DFT results

- cubic BaCl2 (Fm-3m), +1.5% uniaxial strain along [001]: LDA hole mass (harmonic mean over directions) 1.043 m_e, energy relative to the unstrained cell 0.880 meV/atom, uniaxial stress, positive in tension 0.660 GPa
- InGa₃Al₂N₆ (Cm, monoclinic): PBEsol (remark: doubtful) hole mass (harmonic mean over directions) 0.637 m_e
- Al₂PCl (P3m1, trigonal): revTPSS hole mass (harmonic mean over directions) 1.484 m_e
- ordered W₀.₂₅Mo₀.₇₅Se₂ (Imm2, orthorhombic), biaxial ε∥ = -0.8%, (010) plane: GFN1-xTB (tight binding) hole mass (harmonic mean over directions) 1.333 m_e
- ZrCl₄ (P2/c, monoclinic), at 6 GPa: GLLB-SC (remark: doubtful) hole mass (harmonic mean over directions) 1.289 m_e
- ordered Cd₀.₇₅Mg₀.₂₅S₀.₅Se₀.₅ (Cmm2, orthorhombic): PBEsol hole mass (harmonic mean over directions) 0.312 m_e, shear modulus (Hill average) 16.24 GPa, Young's modulus (Hill average) 44.38 GPa, Poisson's ratio (Hill average) 0.366, longitudinal speed of sound in a polycrystal 4.046 km/s
- YSc₃GaN₅ (R3m, rhombohedral): PBEsol (remark: doubtful: the gap is so narrow that the bands may be inverted) hole mass (harmonic mean over directions) 0.559 m_e
- ZrTiO4 (P-4m2): PBE (remark: doubtful) hole mass (harmonic mean over directions) 1.563 m_e
- LiSbBr4, sheet: PBEsol (remark: doubtful) hole mass (harmonic mean over directions) 1.016 m_e
- Ba2ZrTiO6 (Fm-3m), +0.5% biaxial strain in the (001) plane: SCAN (remark: doubtful) hole mass (harmonic mean over directions) 1.245 m_e
- LiAsO₂ (P3m1, trigonal): PBE+D3(BJ) hole mass (harmonic mean over directions) 0.456 m_e
- LaY₂ScO₆ (R3, rhombohedral): LDA hole mass (harmonic mean over directions) 1.512 m_e
- GaAl₂PAs₂ (P3m1, trigonal), -0.75% [0001] uniaxial strain: r2SCAN hole mass (harmonic mean over directions) 0.231 m_e, energy relative to the unstrained cell 0.571 meV/atom, uniaxial stress, positive in tension -1.094 GPa
- ordered YIn₀.₅Ga₀.₅O₃ (P6̄m2, hexagonal), -1% [112̄0] uniaxial strain: PBEsol hole mass (harmonic mean over directions) 1.177 m_e, energy relative to the unstrained cell 0.628 meV/atom, uniaxial stress, positive in tension -1.574 GPa
- ordered Ge₀.₂Si₀.₈C (I4̄m2, tetragonal), [110] axis strained by +2.4%, remaining dimensions unchanged: GFN1-xTB (tight binding) (remark: doubtful) hole mass (harmonic mean over directions) 0.688 m_e
- K2ZnF2Cl2 (I4/mmm): rVV10 hole mass (harmonic mean over directions) 0.882 m_e